DFT results

According to PBE+D3(BJ), Bi substituting for Se in 1T-PtSe2 (space group P-3m1) (1 in 18) has a lattice parameter a of 3.790 Å, a c of 4.918 Å, a mean distance between the dopant and its 3 nearest neighbours of 2.716 Å and a relative change in mean atomic volume of 2.970 %.
According to r²SCAN, Nb substituting for Zr (site 2 of 3) in HfZr2N3 (space group P-3m1) (25% Nb) has a lattice parameter a of 3.203 Å, a c of 15.75 Å, a mean distance between the dopant and its 6 nearest neighbours of 2.269 Å and a relative change in mean atomic volume of -1.887 %.